- Cd-doped GaN: VASP (PBE+U) radiative electron capture coefficient 0.541 10⁻¹³ cm³/s
- Hg-doped Al14Ga20In2N36: HSE06 momentum matrix elements and transition energies radiative electron capture coefficient 0.569 10⁻¹³ cm³/s
- Na–S in Al32In4N36: HSE06 momentum matrix elements and transition energies radiative electron capture coefficient 0.130 10⁻¹³ cm³/s
- As-doped Al12Ga24N36: HSE06 momentum matrix elements and transition energies radiative electron capture coefficient 5.09 10⁻¹³ cm³/s